Q: What does PBEsol ΔSCF on r²SCAN+rVV10 geometries give for a C atom (bonded to H and 2 N; C-N 1.31 to 1.37 Å) of intact adsorbed 1,2,4-triazole on dried a-SiO₂ slab with a free OH coverage of 1.4 nm⁻² and strained Si exposed at the surface (coverage 0.69 per nm²) (remark: its lab check passed, but had no case like this; one small patch, and a learned potential made the glass; the surface is metastable, as it has a lower form)?
A: The C 1s XPS binding energy referred to the vacuum level of the surface before adsorption and calibrated to a single measured peak is 293.70 eV.